## formation of adsorbed carbon and boron atoms from BC adsorbed on Ru(10-15)
optB88-vdW//rev-vdW-DF2 results
remark: not checked against measurements
reaction energy (each species adsorbed separately): -0.05 eV

## the reaction CHCHO* + O* → CCHO* + OH* on Mo(321)
optB88-vdW//rev-vdW-DF2 results
remark: not checked against measurements
reaction energy (each species adsorbed separately): 0.18 eV